Computed values

Crystal	Symmetry	Case	Method	Remark	Result
clean monoclinic HfO2(001)	-	ordered monolayer of the phosphonic acid C11H25O3P (R-PO(OH)2 → RPO3H* + H*, R = undecyl, H* on a surface anion), 1-molecule cell, 3.79 molecules/nm²	rev-vdW-DF2	this kind of calculation missed its lab check; such tilts were far too large; includes a rearrangement of the surface	tilt of the tails from the surface normal 49 degrees
EI fragmentation of gaseous Si(NSi2H6) to Si⁺ (Si(NSi2H6) + e⁻ → Si⁺ + NSi2H6 + 2e⁻)	-	-	r2SCAN-D4//ωB97X-D3(BJ)	not checked against measurements	thermochemical threshold energy at 0 K 12.63 eV
SiH4 on hydroxylated SrO-terminated tetragonal SrTiO3(001) with 3.3 μ2-OH (Sr–OH–Sr) and 3.3 lattice OH per nm²	-	molecularly adsorbed at 0.83 per nm²	RPBE-D3//r2SCAN+rVV10	not checked against measurements; the real surface's reconstruction is left out; the surface is metastable, as it has a lower form	adsorption energy (negative if bound) -0.79 eV
short-circuited Rh/o-Hf0.5Zr0.5O2/Rh heterostructure (polar Pca2_1 phase, all layers (111)-oriented)	-	d = 4 cation planes, ordered cation sublattice, fcc Rh strained to be commensurate with the film, one domain, abrupt junctions, P referred to cubic fluorite and pointing toward higher plane numbers	r2SCAN+rVV10	not checked against measurements	out-of-plane polar cation-anion offset in cation plane 1 0.15 Å; out-of-plane polar cation-anion offset in cation plane 2 0.19 Å; out-of-plane polar cation-anion offset in cation plane 3 0.17 Å; out-of-plane polar cation-anion offset in cation plane 4 0.23 Å
Sr-doped wurtzite ZnO with Sr on 8.33% of cation sites	-	zero stress, one Zn44Sr4O48 special quasirandom structure (SQS), single-domain	DFT-r2SCAN	not checked against measurements	elastic constant C11 188 GPa; elastic constant C12 118 GPa; elastic constant C13 106 GPa; elastic constant C33 191 GPa; elastic constant C44 35 GPa
ThCr2Si2-type SrPd2Sb2	I4/mmm	structure optimized with r2SCAN	DFT-HSE06	-	ballistic conductance per area (across the (001) plane) 0.568 ×10¹⁵ S/m²; ballistic conductance per area (across the (100) plane) 0.442 ×10¹⁵ S/m²; ballistic conductance per area (across the (110) plane) 0.432 ×10¹⁵ S/m²; ballistic conductance per area (across the (101) plane) 0.465 ×10¹⁵ S/m²; ballistic conductance per area (across the (111) plane) 0.446 ×10¹⁵ S/m²
the gas-phase dissociative ionization e⁻ + CHFI2 → CFI2⁺ + H + 2 e⁻	-	-	ωB97M-V//ωB97X-D3(BJ)	-	thermochemical threshold energy at 0 K 11.68 eV
the Σ21 (541)[-111] symmetric tilt grain boundary in bcc W	-	-	DFT-PBEsol	the same calculation in r2SCAN missed its lab check	grain boundary energy 2.461 J/m²
β-trisilicon tetranitride	-	osmium at the silicon position, spin state with total moment 0 μB for defect charge 0 and 1 μB for defect charge -1	DD-r2SCAN	such values missed their lab check	vertical emission energy if radiative (electron capture at charge 0) 2.18 eV; vertical photoionization energy (electron release from charge -1) 3.89 eV; vertical emission energy if radiative (hole capture at charge -1) 3.07 eV; vertical photoionization energy (hole release from charge 0) 4.78 eV
W/o-Hf0.5Zr0.5O2/W stack in short circuit ((001)-oriented Pca2_1 film, (110)-oriented metal)	-	8 cation planes thick, ordered alloy, bcc W strained to fit the film, abrupt single-domain model, polarization counted from cubic fluorite, with 1/2 O removed for each outermost cation at its top interface, polarized toward the top interface, at the interface that the polarization points toward	r2SCAN+rVV10	not checked against measurements; the film reconstructed here	areal density of contacts from the film's O to the electrode's W 5.0 per nm²; shortest length of contacts from the film's O to the electrode's W 2.12 Å; mean length of contacts from the film's O to the electrode's W 2.17 Å; areal density of contacts from the film's Zr to the electrode's W 15.1 per nm²; shortest length of contacts from the film's Zr to the electrode's W 2.69 Å; mean length of contacts from the film's Zr to the electrode's W 3.18 Å
amorphous SiO2 surface bearing 4.1 OH groups per nm²	-	reaction O-H* + Hf(OiPr)4 → O-Hf(OiPr)3* + iPrOH (Hf(OiPr)4 = tetraisopropoxohafnium) at a full inhibitor layer of (dimethylamino)trimethylsilane (bound by SiMe3(NMe2) + H* → SiC3H9* + C2H7N; 2.8 per nm²), slab cell with a surface area of 1.45 nm²	r2SCAN+rVV10	one patch of a glass that a learned potential made; the slab has a lower form	reacting H-O distance at the transition state (shorter of two) 1.18 Å; reacting H-O distance at the transition state (longer of two) 1.20 Å; reacting Hf-O distance at the transition state (shorter of two) 2.13 Å; reacting Hf-O distance at the transition state (longer of two) 2.58 Å
carbon (C)	Fd-3m	stretched along [221], otherwise unconstrained	DFT-r2SCAN	-	strain energy (at 13.8% tensile strain) 281.9 meV/atom; strain energy (at 14.4% tensile strain) 301.3 meV/atom; strain energy (at 15% tensile strain) 320.5 meV/atom
cleavage of a bond to H in SiH3N(C(CH3)(NCH3))(CH3)* forming SiH2N(C(CH3)(NCH3))(CH3)* and H* on copper (111)	-	-	RPBE//rev-vdW-DF2	it probably has a faster way to split	energy of the transition state relative to the gas-phase reactant 0.84 eV
perovskite SrTiO3	-	(110) film clamped to the lattice of SrRuO3, space group Cc, pseudocubic axes a ≤ b, single domain at 0 K and fixed strain	r2SCAN+rVV10 with PBEsol's Born charges and ε∞	this method missed its lab check; functionals disagree on how polar it is; seems to include a switch that may be irreversible; the cell is polar, so this may be a frozen ferroelectric's response; its symmetry isn't settled; omits the quantum motion that keeps real SrTiO3 non-polar	permittivity between fields of ±1 MV/cm (normal to the film) 278; polarization induced by 1 MV/cm (normal to the film, in the stiffer sense) 13.23 μC/cm²; energy density stored at 1 MV/cm (normal to the film, in the stiffer sense) 5.16 J/cm³
am-InGaZnO4	-	O atom (bonded to 1 In and 3 Zn; 3.15 Å from the defect) at interstitial H (charge -1; as H on metal; nearest metals Zn at 1.7 Å, Zn at 1.7 Å, Ga at 2.8 Å, Zn at 3.4 Å and Ga at 3.5 Å)	HSE06 on r2SCAN geometries	such values missed their lab check; a learned potential made the glass; usually not the lowest form at this charge; includes a lasting rearrangement of the glass	quadrupole coupling C_Q of ¹⁷O -2.94 MHz
O interstitial at the asymmetric Σ17 (1 -5 5)/(-7 -1 1) grain boundary in bcc Mo (misorientation 61.9°)	-	MLFF-screened site, rank 19 out of 60 counting from the most stable, areal solute concentration 0.71 atoms/nm²	DFT-r2SCAN	-	shortest O-Mo distance 2.02 Å; Bader charge of the O solute -1.24 e; Voronoi volume of the O solute 11.1 Å³
dissociation of adsorbed CH2CC into CHCC* and H* on Al-terminated θ-CuAl2(001)	-	-	harmonic transition-state theory on r2SCAN+rVV10//rev-vdW-DF2	the same calculation in rev-vdW-DF2 missed its lab check on barriers; the surface itself rearranges	log10 of the forward rate constant in s⁻¹ (200 °C) -1.5; log10 of the forward rate constant in s⁻¹ (300 °C) 1.2; log10 of the forward rate constant in s⁻¹ (400 °C) 3.1; log10 of the backward rate constant in s⁻¹ (300 °C, per site at unit coverages) 5.0
aqueous conversion of [La(C6H5O7)(H2O)6] (tricapped trigonal prismatic, singlet, ligand bound by 3 carboxyl O, protonated at alcohol O) to [La(C6H5O7)(H2O)6] (tricapped trigonal prismatic, singlet, ligand bound by 1 alcohol OH and 2 carboxyl O, protonated at coordinated alcohol O)	-	ligand, in any protonation state: citrate	ωB97M-V/SMD//B3LYP-D4 with no outer waters	not checked against measurements	standard Gibbs energy change at 25 °C -7.8 kJ/mol
Si(110):H (one H atop each top-layer Si atom) at an added H coverage of 9.6 per nm²	-	reaction H(g) → H(surface), A = 1.25 nm² per surface cell	RPBE//r2SCAN+rVV10	r2SCAN+rVV10 missed its lab check on metals; a rebuilt layer, which a real surface needn't reach	mean reaction energy (from zero up to this coverage) -2.16 eV
gas-phase ion-pair formation e⁻ + TeH(OMe) → Te(OMe)⁺ + H⁻ + e⁻	-	-	r2SCAN-D4//ωB97X-D3(BJ)	not checked against measurements	thermochemical threshold energy at 0 K 10.11 eV
gas-phase dissociative electron attachment e⁻ + Ge(allyl)Me3 → Ge(allyl)Me2 + CH3⁻	-	-	r2SCAN-D4//ωB97X-D3(BJ)	not checked against measurements	thermochemical threshold energy at 0 K 3.25 eV
2H-tungsten(IV) selenide	-	calcium at the tungsten position	DFT-HSE06	-	highest stable charge 0.00 e; lowest stable charge -2 e
Al(CH3CH(CH2)CH3)Cl* → Al(CH3CH(CH2)CH3)* + Cl* on the Al/Rh-terminated RhAl(110) surface	-	-	RPBE//rev-vdW-DF2	this method puts whole depositions too far uphill	reaction energy (each species adsorbed separately) -0.01 eV
TiN(100) (clean surface)	-	reaction MoCp2H2 → MoH2(C5H5)* + C5H5* (MoCp2H2 = bis(cyclopentadienyl)dihydridomolybdenum) at a full inhibitor layer of bis(dimethylamino)dimethylsilane (bound by SiMe2(NMe2)2 → SiC4H12N* + C2H6N*; 1.1 per nm²), slab cell with a surface area of 1.78 nm²	r2SCAN+rVV10	not checked against measurements	transition-state energy (relative to the separated reactants) 1.37 eV; shift of the transition-state energy by the inhibitor (inhibited less uninhibited surface, each at its best site) 3.45 eV; reaction energy (from the separated reactants to the adsorbed products) -0.27 eV